Calculated properties

Task: estimate the vdW-DF-cx result for GeReS3 [P21/c, No. 14].
Answer: E_form -0.45 eV per atom

Task: estimate the r2SCAN result for VNbSr2O6 [I41/amd, No. 141].
Answer: highest magnetic moment on any atom 1.29 Bohr magnetons, net magnetization 0.00 T and magnetic energy difference ΔE = E_other − EFM (lowest-energy other order) -83 meV per magnetic atom